DFT results

InGaTeO6 [P-31c] by r2SCAN => magnitude of the Ga quadrupole coupling constant 9.08 MHz, frequency of the uppermost Ga NQR line 4.54 MHz, main component Vzz of the EFG tensor at Te 2.82 ×10²¹ V/m², Te quadrupolar asymmetry parameter ηQ 0.00, main component Vzz of the EFG tensor at O -11.2 ×10²¹ V/m², O quadrupolar asymmetry parameter ηQ 0.85
CoNbTi4 [C2/m] by r2SCAN => magnitude of the Co quadrupole coupling constant 18.8 MHz, frequency of the uppermost Co NQR line 3.81 MHz
C6H5F4NO3S [P21/c] by r2SCAN+rVV10 => magnitude of the S quadrupole coupling constant 4.24 MHz, frequency of the uppermost S NQR line 2.14 MHz
SrCaZn3 [Cmcm] by r2SCAN => magnitude of the Ca quadrupole coupling constant 0.637 MHz, frequency of the uppermost Ca NQR line 0.136 MHz
LaSe2H2Cl [P21/m] by r2SCAN => magnitude of the Cl quadrupole coupling constant 7.92 MHz, frequency of the uppermost Cl NQR line 4.10 MHz
C7H6BNO2 [P21/c] by r2SCAN+rVV10 => magnitude of the N quadrupole coupling constant 3.40 MHz, frequency of the uppermost N NQR line 2.75 MHz
Ag3CuPd4 [I4/mmm] by r2SCAN => magnitude of the Cu quadrupole coupling constant 5.73 MHz, frequency of the uppermost Cu NQR line 2.86 MHz
Cd2OS [P3m1] by r2SCAN => magnitude of the S quadrupole coupling constant 9.24 MHz, frequency of the uppermost S NQR line 4.62 MHz
Mn2Ba2CsF11 [I4/mmm] by r2SCAN+U => magnitude of the Ba quadrupole coupling constant 10.8 MHz, frequency of the uppermost Ba NQR line 5.42 MHz, main component Vzz of the EFG tensor at Mn -8.56 ×10²¹ V/m², Mn quadrupolar asymmetry parameter ηQ 0.00, magnitude of the Mn quadrupole coupling constant 68.3 MHz, frequency of the uppermost Mn NQR line 20.5 MHz
CsAsSe2 [Pbca] by r2SCAN+rVV10 => magnitude of the As quadrupole coupling constant 150 MHz, frequency of the uppermost As NQR line 76.0 MHz
ZnNiMoO9P2 [Pnma] by r2SCAN+U => magnitude of the Ni quadrupole coupling constant 7.53 MHz, frequency of the uppermost Ni NQR line 3.79 MHz, main component Vzz of the EFG tensor at Mo -18.6 ×10²¹ V/m², Mo quadrupolar asymmetry parameter ηQ 0.43, magnitude of the Mo quadrupole coupling constant 9.90 MHz, frequency of the uppermost Mo NQR line 2.87 MHz
Rh2NiMg [I-4m2] by r2SCAN => magnitude of the Ni quadrupole coupling constant 0.747 MHz, frequency of the uppermost Ni NQR line 0.374 MHz
LiCO2Br [Pmmn] by r2SCAN+rVV10 => magnitude of the Br quadrupole coupling constant 33.2 MHz, frequency of the uppermost Br NQR line 17.4 MHz
MnTiGe [P-62m] by r2SCAN => magnitude of the Mn quadrupole coupling constant 9.66 MHz, frequency of the uppermost Mn NQR line 2.84 MHz
Pd7ScBa2P3 [I-4m2] by r2SCAN => magnitude of the Sc quadrupole coupling constant 3.91 MHz, frequency of the uppermost Sc NQR line 0.838 MHz
AlCsP2SeS6 [C2] by r2SCAN+rVV10 => magnitude of the Al quadrupole coupling constant 2.14 MHz, frequency of the uppermost Al NQR line 0.629 MHz, main component Vzz of the EFG tensor at P 2.25 ×10²¹ V/m², P quadrupolar asymmetry parameter ηQ 0.27, main component Vzz of the EFG tensor at Se -48.7 ×10²¹ V/m², Se quadrupolar asymmetry parameter ηQ 0.44